Computed values

At the HSE06 hybrid DFT level, interstitial H near the interface of amorphous SiO2 on β-Ga2O3(010) (3.4 Å into the amorphous SiO2 from interface 1, bonded to 1 O at charge +1, bonded to 1 Si at charge -1) (remark: one site in one model; a metastable level; its depth differs with its charge; this method missed its lab check) shows a (0/-1) defect level above EV of β-Ga2O3 of 2.66 eV, a transition level below conduction band of β-Ga2O3 (0/-1) of 1.53 eV, a thermodynamic charge-state transition energy (0/-1) measured from the valence band top of amorphous SiO2 of 3.05 eV and a trap depth below the conduction band of amorphous SiO2, 0/-1 transition of 4.42 eV.

At the r2SCAN meta-GGA level, an O vacancy with added N near the interface of amorphous Al2O3 on β-Ga2O3(-201) (0.7 Å into the amorphous Al2O3 from interface 2) (remark: one site in one model; a metastable level in HSE06; the glass itself may hold the carrier; the same calculation in HSE06 missed its lab check) shows a (+2/+1) defect level above EV of β-Ga2O3 of 0.74 eV.